When cubic perovskite PbTiO3 is calculated with HSE06, the calculated band gap is 2.72 eV.

We ran r2SCAN on the (331) face of cubic Os [No. 225] and found that its electron work function is 4.76 eV. In the lab, Os (hcp, P63/mmc) shows a work function of 5.93 eV.

We ran harmonic phonons in HSE06 (as a correction to r2SCAN's) on GaVO4 [Cmcm] and found that its 1D u_rms (O, 298 K, HSE06) is 0.08 Å and its O-projected mean phonon frequency ⟨ω⟩ from HSE06 is 471 cm⁻¹.

When orthorhombic Ir3Zn [No. 44] is calculated with r2SCAN, the total magnetic moment per atom is 0.00 μ_B/atom.

We ran r2SCAN on triclinic BaSrGdBiO6 [No. 2] and found that its B0 is 125 GPa.

When cubic CaGeF6 [No. 225] is calculated with a model fitted to full electron-phonon transport (PBEsol, on bands fitted to HSE06's, with spin-orbit coupling), the optimised power factor S²σ for hole doping (directional mean, model calibrated on full matrix elements) is 3.0 μW/(cm K²).

We ran r2SCAN on the (10-13) face of trigonal Sr5Nb4O15 [No. 164] and found that its surface energy γ is 1.02 J m⁻².

We ran HSE06 with spin-orbit coupling where it matters, over all directions on half-Heusler TiPtGe and found that its electron effective mass is 1.46 m_e.

When tetragonal Ga4SnSb2Te [No. 121] (temperature: 600, carriers: electrons, doping: 19) is calculated with AMSET, without screening, in r2SCAN with spin-orbit coupling, the n-type Seebeck coefficient S (10¹⁹ cm⁻³, 600 K, AMSET) is -170 μV/K.

When V6Cr5Ru [Immm] is calculated with r2SCAN, the total magnetic moment per atom is 0.21 μ_B/atom.

We ran r2SCAN+rVV10 on the (110) face of monoclinic Ag2HgGeTeS3 [No. 8] and found that its surface energy γ is 0.42 J m⁻².

When triclinic BaGa2SiSe6 [No. 1] is calculated with HSE06, the calculated band gap is 3.04 eV. In experiments on BaGa2SiSe6 (trigonal, R3), the band gap is 2.88 eV.

We ran r2SCAN on the (310) face of monoclinic Fe8Co2Ga [No. 12] and found that its electron work function is 4.06 eV.

We ran r2SCAN, with independent particles on cubic Cu7Ag [No. 225] and found that its extinction coefficient k of the film at 248 nm is 2.20 and its film refractive index at 248 nm is 1.46.

When orthorhombic TbFeB [No. 62] (wavelength: 633, thickness: 10) is calculated with r2SCAN, the b* is 6, the C* is 6, the solar absorption efficiency of a flat surface is 47 %, the light transmittance τv of a layer of thickness 10 nm under daylight illumination is 30 %, the volume-normalized absorption cross-section of a small spherical particle in water, averaged over λ = 400–700 nm is 18.1 μm² per μm³ and the volume-normalized absorption cross-section of a small spherical particle in water, averaged over λ = 700–1350 nm is 5.6 μm² per μm³.

When the (20-1) face of monoclinic Ge3SbTe6 [No. 11] is calculated with r2SCAN+rVV10, the surface energy γ is 0.25 J m⁻².